{"formula": "trigonal CoCu₅", "sg": "#164", "xc": "EAM (force field)", "remark": "without LO-TO splitting", "highest Γ-point phonon frequency [1/cm]": 288}
{"formula": "HfPtSe4", "sg": "P2/m", "xc": "rVV10", "remark": "without LO-TO splitting", "highest Γ-point phonon frequency [1/cm]": 209}
{"formula": "orthorhombic MgO₃Zn₂", "sg": "#44", "case": "under uniaxial strain of -1.2% in the [001] direction", "xc": "DFT-PBEsol", "remark": "without LO-TO splitting", "highest Γ-point phonon frequency [1/cm]": 544}
{"formula": "PtSe₄Sn", "case": "2D slab, under an in-plane biaxial strain of -1%", "xc": "PET-MAD-S 1.6 (machine-learned potential)", "remark": "without LO-TO splitting", "highest Γ-point phonon frequency [1/cm]": 224}
{"formula": "rhombohedral HgSSeZn", "sg": "#160", "xc": "PET-OMAD-S (machine-learned potential)", "remark": "without LO-TO splitting", "highest Γ-point phonon frequency [1/cm]": 293}
{"formula": "PbZnS2", "sg": "R3m", "xc": "PET-OMat-S (machine-learned potential)", "remark": "without LO-TO splitting", "highest Γ-point phonon frequency [1/cm]": 293}
{"formula": "trigonal AlCu₂InO₄", "sg": "#164", "xc": "PET-OMAD-S+D3(BJ) (machine-learned potential)", "remark": "without LO-TO splitting", "highest Γ-point phonon frequency [1/cm]": 760}
{"formula": "rhombohedral GeSi₂Sn", "sg": "#160", "case": "under uniaxial strain of +2.4% in the [11̄00] direction", "xc": "DFT-PBEsol", "remark": "without LO-TO splitting", "highest Γ-point phonon frequency [1/cm]": 378}